Computed values

With rigid-ion Morse (force field), we obtain for Sr3CaAl6O13 (space group R3m) a B_0 of 79 GPa.
With PET-OMAD-S (machine-learned potential), we obtain for KNaAg4S3 (space group Cm) a B_0 of 37 GPa.
Calculations on HfSiC2 (space group P63mc) with DFT (PBEsol) yield a B_0 of 174 GPa.
Calculations on TiVSi4 (space group F222) with PET-MAD-S 1.6 (machine-learned potential) yield a B_0 of 153 GPa.
Calculations on Hg2SSe (space group Pmn21) with DFT (PBEsol) yield a B_0 of 55 GPa.
With PBE+D3(BJ), we obtain for In4As2PSb (space group I-4) a B_0 of 52 GPa.
With MACE-MPA-0 (machine-learned potential), we obtain for Pd6Si2Ge (space group P-6) a B_0 of 161 GPa.
Calculations on HfSnS4 (space group Imma) with DFT (PBEsol) yield a B_0 of 41 GPa.
With DFT (PBE), we obtain for CdMg2HgSTe3 (space group Pmm2) a B_0 of 37 GPa.
Calculations on AuGaAl (space group P4mm) with DFT (PBEsol) yield a B_0 of 95 GPa.
With PET-OMat-S (machine-learned potential), we obtain for NiCu9 (space group P-6m2) a B_0 of 149 GPa.
With SevenNet-l3i5 (machine-learned potential), we obtain for Rh3Co7 (space group P3m1) a B_0 of 189 GPa.
Calculations on SrCaTi2O6 (space group Fm-3m) with PET-OMat-S (machine-learned potential) yield a B_0 of 170 GPa.
Calculations on In2AlGaO6 (space group Cm) with MACE-MPA-0+D3(BJ) (machine-learned potential) yield a B_0 of 138 GPa.
With MACE-MPA-0+D3(BJ) (machine-learned potential), we obtain for YGaInN3 (space group Cm) a B_0 of 126 GPa.
Calculations on WPN (space group P3m1) with DFT (PBEsol) yield a B_0 of 261 GPa.